Simulation summary

Within r2SCAN, orthorhombic Mo$_{2}$Nb$_{2}$O$_{11}$ (Pmn2$_{1}$, No. 31) is found to have a calculated lowest direct bandgap of 2.69 eV.
monoclinic TaHoCa$_{2}$O$_{6}$ (P2$_{1}$/c, No. 14) was studied in HSE06 (remark: 4f levels left out), where its calculated lowest direct bandgap equals 5.75 eV.
Within r²SCAN+rVV10, rhombohedral PaOF$_{3}$ (R-3c, No. 167) is found to have a calculated lowest direct bandgap of 3.61 eV.
Within HSE06, orthorhombic AlY$_{3}$O$_{6}$ (Cmc2$_{1}$, No. 36) is found to have a calculated lowest direct bandgap of 6.24 eV.
Within HSE06, Bi2Se3 (P-31c) is found to have a calculated lowest direct bandgap of 0.92 eV. Experiment gives Bi2Se3 (rhombohedral, R-3m) a band gap of 0.3 eV (single crystal).
rhombohedral AlCuLa$_{2}$O$_{6}$ (R-3, No. 148) was studied in HSE06, where its calculated lowest direct bandgap equals 2.46 eV and its bandgap calculated with spin–orbit coupling (SOC) equals 2.39 eV.
Cs2Ba4Hf3Ta2O16 (I4/mmm) was studied in HSE06, where its calculated lowest direct bandgap equals 3.69 eV.
monoclinic Al$_{2}$Be$_{4}$MgGe$_{2}$N$_{8}$ (P2/c, No. 13) was studied in r2SCAN, where its calculated lowest direct bandgap equals 3.05 eV.